According to PBEsol ΔSCF on r2SCAN+rVV10 geometries, an O atom (in C2H6GaO3; bonded to O and C) of the adsorbed product of the step O-GaMe2* + O3 → O-GaMe(CH2-OOOH)* (earlier: GaMe3 binds at O-H and loses Me as CH4) on (101) surface of α-cristobalite SiO$_2$ with a single-silanol density of 4.9 nm⁻² (adsorbed at a surface density of 0.61 × 10¹⁴ per cm²) (remark: not checked against measurements; the product may have lower forms) has an O 1s binding energy minus that of O bonded to O in gaseous O$_3$ of -2.55 eV.

At the HSE06 on r2SCAN geometries level, an O atom (bonded to 1 In, 1 Ga and 1 Zn at 1.87 to 2.09 Å) in InGaZnO$_4$ (amorphous, low density, 5.53 g/cm³) (sample 1, generated by quenching, no defect introduced) (remark: such values missed their lab check; a learned potential made the glass) shows a ¹⁷O quadrupole coupling constant (C_Q) of 4.10 MHz.